Formula; System; Theory; Remark; Result
hydroxylated α-cristobalite SiO₂(101) (single silanols, 4.9 OH/nm²); "reaction O-SiH3* + HCOOH → O-SiH2(O2CH)* + H2 (co-reactant's ligand exchange; following O-H* + SiH3(NiPr2) → O-SiH3* + HNiPr2; the grafted Si is bonded to one O of the surface), 1.63 nm² cell"; transition-state theory on HSE06-D3(BJ)//r2SCAN+rVV10 with a CCSD(T) cluster correction; r2SCAN+rVV10 missed its lab check on barriers; "log10 of the first-order rate constant in s⁻¹ for barrier crossing from the adsorbed state at 300 °C -1.6; log10 of the first-order rate constant in s⁻¹ for barrier crossing from the adsorbed state at 400 °C 0.3"
Ge(110) with a monolayer of H (one on each outermost Ge atom); etch step (*Ge)(*GeH)2Ge(OH) + H2O(g) + NH3(g) → (*Ge)(*GeH)Ge(OH)2 + *GeH2 + NH3(g) (H2O breaking the Ge-Ge chain bond, with NH3 as the proton's relay), 1.36 nm² cell; transition-state theory on rev-vdW-DF2//r2SCAN+rVV10; r2SCAN+rVV10 missed its lab check on barriers; "base-10 logarithm of the first-order rate constant in s⁻¹ for reaction of the adsorbed reactant at 25 °C -18.9; base-10 logarithm of the first-order rate constant in s⁻¹ for reaction of the adsorbed reactant at 250 °C -5.8; base-10 logarithm of the first-order rate constant in s⁻¹ for reaction of the adsorbed reactant at 600 °C 1.1"
β-phase Si₃N₄(0001) at coverages of 6.0 NH₂ nm⁻² and 6.0 NH nm⁻²; reaction N-H* + AlH3(NEtMe2) → N-AlH2(NEtMe2)* + H2 (first ligand exchange), 1.50 nm² cell; transition-state theory on HSE06-D3(BJ)//r2SCAN+rVV10; r2SCAN+rVV10 missed its lab check on barriers; "log10 of the first-order rate constant in s⁻¹ for barrier crossing from the adsorbed state at 100 °C 0.0; log10 of the first-order rate constant in s⁻¹ for barrier crossing from the adsorbed state at 200 °C 2.8; log10 of the first-order rate constant in s⁻¹ for barrier crossing from the adsorbed state at 300 °C 4.6; log10 of the first-order rate constant in s⁻¹ for barrier crossing from the adsorbed state at 400 °C 5.8"
H-terminated Si(110) except at the reaction site; reaction Ge2H6(g) → Ge2H5* + H* (dissociative adsorption) at two top atoms that face each other across a trough (bare Si and bare Si), 1.25 nm² cell; transition-state theory on r2SCAN+rVV10; "this method missed its lab check on barriers; a barrierless path may exist"; log₁₀ of the first-order rate constant for reaction from the adsorbed state, in s⁻¹, at 800 °C 12.1